Calculated properties

| compound | case | theory | remark | result |
|---|---|---|---|---|
| bare Si(100) in the p(2×2) buckled-dimer reconstruction | Mo atom (bonded to 5 Cl) of intact adsorbed MoCl5, adsorption density 0.85 nm⁻² | r²SCAN ΔSCF on r²SCAN+rVV10 geometries | not checked against measurements; may be in another magnetic state; at best metastable, as a reacted form is lower; about the mean of a spin-split line; less sure for a transition metal in a compound | initial-state part of the Mo 3d5/2 shift (relative to Mo bonded to 6 C in gaseous hexacarbonylmolybdenum) 2.18 eV |
| clean In2O3(111) (bixbyite, space group Ia-3) | Mo atom (bonded to 2 O and 2 Cl, and to O of the surface) of intact adsorbed MoO2Cl2, adsorption density 0.56 nm⁻² | r²SCAN ΔSCF on r²SCAN+rVV10 geometries | not checked against measurements; at best metastable, as a reacted form is lower; less sure for a transition metal in a compound | molybdenum 3d5/2 binding-energy shift due to initial-state effects, relative to Mo bonded to 2 O and 2 Cl in an isolated MoO2Cl2 molecule 0.08 eV |